{"formula": "AgZn2InTe4", "sg": "I-4", "case": "temperature: 300, carriers: electrons, doping: 19", "xc": "DFT (r2SCAN)", "n-type power factor anisotropy at 300 K (AMSET, best-axis peak over worst-axis value at the same doping)": 1.1, "peak n-type ZT at 300 K with an assumed lattice thermal conductivity": 0.18, "deformation potential Ξ of the conduction band [eV]": 5.4, "ε_∞ used in AMSET": 8.8, "static permittivity entered in the AMSET transport calculation": 11.5, "effective polar optical phonon energy [meV]": 22}